When a regular Ga-O bond near the interface of Al2O3 on In0.5Ga0.5As(110) (0.0 Å into the amorphous Al2O3 from interface 1, the upper (110) face of In0.5Ga0.5As against Al2O3, total charge 0, reaction: Ga-O + H2 → Ga-H + H-O) is calculated with RPBE + transition-state theory with a kT/h prefactor (remark: one path at one site in one model; not checked against measurements), the log₁₀ of the forward reaction rate (s⁻¹) including zero-point energy at 125 °C is 4.2 and the log₁₀ of the forward reaction rate (s⁻¹) including zero-point energy at 400 °C is 8.0.

When a regular O atom near the interface of SiO2 on 4H-SiC(1-100) (1.2 Å into the amorphous SiO2 from interface 2, total charge +1, reaction: H in a bond of the channel → H on the interface's O) is calculated with HSE06 + transition-state theory with a kT/h prefactor (remark: one path at one site in one model; the bonds that change differ from those named; not checked against measurements), the log₁₀ of the forward reaction rate (s⁻¹) including zero-point energy at 125 °C is 3.7, the log₁₀ of the forward reaction rate (s⁻¹) including zero-point energy at 400 °C is 7.7, the base-10 logarithm of the reverse rate constant (s⁻¹) including zero-point energy at 125 °C is -10.7 and the base-10 logarithm of the reverse rate constant (s⁻¹) including zero-point energy at 400 °C is -0.8.